Simulation summary

compound; symmetry; system; functional; largest spin moment on one atom [μB]
VHf2SeS5; Cm; at 2 GPa; DFT-HSE06; 1.095